{"formula": "scandium gallium aluminum oxide (ScGaAl₂O₆)", "sg": "R32, no. 155", "case": "R32-type order, 75% pairs of dissimilar atoms", "xc": "HSE03", "remark": "doubtful: it includes the strain energy of another functional's geometry", "E − E(R3 ordering) [meV atom⁻¹]": 2.349}
{"formula": "aluminum gallium oxide (Al₃GaO₆)", "sg": "R32, no. 155", "case": "R32-type order, 39% pairs of dissimilar atoms", "xc": "PBE", "E − E(R3 ordering) [meV atom⁻¹]": 7.555}
{"formula": "Li₂SbAsO₆", "sg": "R3̄, no. 148", "case": "R3̄-type order, 0% pairs of dissimilar atoms", "xc": "r²SCAN", "E − E(R3 ordering) [meV atom⁻¹]": 28.15}
{"formula": "KLiNb2O6", "sg": "R3m", "case": "R3m order with 40% unlike pairs", "xc": "PBE", "E − E(R3 ordering) [meV atom⁻¹]": 270.8}
{"formula": "indium gallium oxide (InGa₃O₆)", "sg": "R3̄, no. 148", "case": "R3̄-type order, 50% pairs of dissimilar atoms", "xc": "SevenNet-l3i5 (machine-learned potential)", "E − E(R3 ordering) [meV atom⁻¹]": 7.964}
{"formula": "bismuth indium gallium oxide (BiInGa₂O₆)", "sg": "R3̄, no. 148", "case": "R3̄-type order, 0% pairs of dissimilar atoms", "xc": "PBE", "E − E(R3 ordering) [meV atom⁻¹]": -27.48}
{"formula": "scandium indium gallium oxide (Sc₂InGaO₆)", "sg": "R3̄, no. 148", "case": "R3̄-type order, 0% pairs of dissimilar atoms", "xc": "PBE", "remark": "doubtful: it includes the strain energy of another functional's geometry", "E − E(R3 ordering) [meV atom⁻¹]": 6.425}
{"formula": "thallium indium vanadium oxide (TlInV₂O₆)", "sg": "R3̄, no. 148", "case": "R3̄-type order, 100% pairs of dissimilar atoms", "xc": "MS2", "remark": "doubtful: it includes the strain energy of another functional's geometry", "E − E(R3 ordering) [meV atom⁻¹]": 9.043}
{"formula": "ScGa2AlO6", "sg": "R-3", "case": "R-3 order with 0% unlike pairs", "xc": "LDA", "remark": "doubtful: it includes the strain energy of another functional's geometry", "E − E(R3 ordering) [meV atom⁻¹]": 4.555}
{"formula": "ScIn2GaO6", "sg": "R-3", "case": "R-3 order with 0% unlike pairs", "xc": "SevenNet-0+D3(BJ) (machine-learned potential)", "E − E(R3 ordering) [meV atom⁻¹]": -5.835}
{"formula": "CdP₂SnS₆", "sg": "R3̄, no. 148", "case": "R3̄-type order, 100% pairs of dissimilar atoms", "xc": "LDA", "remark": "doubtful: it includes the strain energy of another functional's geometry", "E − E(R3 ordering) [meV atom⁻¹]": 2.615}
{"formula": "scandium gallium oxide (Sc₃GaO₆)", "sg": "R32, no. 155", "case": "R32-type order, 50% pairs of dissimilar atoms", "xc": "SevenNet-0 (machine-learned potential)", "E − E(R3 ordering) [meV atom⁻¹]": 4.261}